First-principles data

We ran r2SCAN+rVV10 with HSE06 band edges on Bi$_2$Ti$_4$O$_{11}$(100) [C2/c]/SiO$_2$(100) [I$\bar{4}$2d] and found that its valence offset (film less substrate) is 3.09 eV and its conduction offset (film less substrate) is -1.20 eV.
We ran r2SCAN+rVV10 with HSE06 band edges on P4/nmm Bi2OS2(001) on Fm-3m CsH(100) and found that its valence offset (film less substrate) is -0.16 eV and its conduction offset (film less substrate) is -2.72 eV.
When F-43m InAs(100) on I-42d ZnSnSb2(100), fit 3 is calculated with hybrid DFT (HSE06) (remark: not checked against measurements), the valence offset (film less substrate) is -0.60 eV and the conduction offset (film less substrate) is -0.67 eV.
We ran r2SCAN+rVV10 with HSE06 band edges on BAs(100) [F$\bar{4}$3m]/LaOCl(001) [P4/nmm] and found that its valence offset (film less substrate) is 4.13 eV and its conduction offset (film less substrate) is 0.28 eV.
When AlInN$_2$(100) [Pmc2$_1$] [wurtzite (11-20)]/ZnSb(100) [Pbca] is calculated with r2SCAN+rVV10 with HSE06 band edges, the valence offset (film less substrate) is -2.22 eV and the conduction offset (film less substrate) is -0.28 eV.
We ran r2SCAN+rVV10 with HSE06 band edges on R-3m SnSb2Te4(0001) on R-3m GeSb2Te4(0001) (remark: this method missed its lab check) and found that its valence offset (film less substrate) is -0.10 eV and its conduction offset (film less substrate) is -0.03 eV.
When XeF$_4$(10$\bar{2}$) [P2$_1$/c]/Pb$_2$ZrTiO$_6$(100) [I4mm] [perovskite (110)] is calculated with r2SCAN+rVV10 with HSE06 band edges, the valence offset (film less substrate) is -1.84 eV and the conduction offset (film less substrate) is -0.32 eV.
When CdSe(11$\bar{2}$0) [P6$_3$mc]/ZnAs(100) [Pbca] is calculated with r2SCAN+rVV10 with HSE06 band edges, the valence offset (film less substrate) is -1.24 eV and the conduction offset (film less substrate) is -0.70 eV.
We ran r2SCAN+rVV10 with HSE06 band edges on 6H SiC(0001)B/GaN(111)A [F$\bar{4}$3m] and found that its valence offset (film less substrate) is 0.86 eV and its conduction offset (film less substrate) is 0.77 eV.
When C(110) [Fd$\bar{3}$m]/ZrS$_3$(001) [P2$_1$/m] is calculated with r2SCAN+rVV10 with HSE06 band edges, the valence offset (film less substrate) is -0.27 eV and the conduction offset (film less substrate) is 3.07 eV.
We ran r2SCAN+rVV10 with HSE06 band edges on BiPO$_4$(10$\bar{1}$0) [P3$_1$21]/Ca$_4$Sb$_2$O(001) [I4/mmm] and found that its valence offset (film less substrate) is -3.54 eV and its conduction offset (film less substrate) is 0.00 eV.
We ran r2SCAN+rVV10 with HSE06 band edges on Pb$_2$ZrTiO$_6$(100) [I4mm] [perovskite (110)]/ZnCN$_2$(100) [I$\bar{4}$2d] and found that its valence offset (film less substrate) is 1.12 eV and its conduction offset (film less substrate) is -0.69 eV.